Simulation summary

When the reaction N2H4* → 2 NH2* on Ru(10-15) precovered with 1.8 acac per nm² (1.69 nm² cell, acac: acetylacetonate) is calculated with harmonic transition-state theory on RPBE//rev-vdW-DF2 (remark: any barrier to entering the layer is left out), the log10 of the reaction probability per collision from the gas (300 °C, if the layer doesn't block it) is 0.0.
We ran harmonic transition-state theory on r2SCAN+rVV10//rev-vdW-DF2 on the reaction MoO2Br2* → MoO2Br* + Br* on Mo(321) precovered with 7.2 CO per nm² (1.11 nm² cell) (remark: the same calculation in rev-vdW-DF2 missed its lab check on clean surfaces' barriers; the saddle has no imaginary mode on a rigid slab; the layer rearranges into a higher form than its reference, and a lower one may exist; may be too fast, as any rise to the separated fragments isn't counted) and found that its log10 of the reaction probability per collision from the gas (300 °C, if the layer doesn't block it) is 0.0.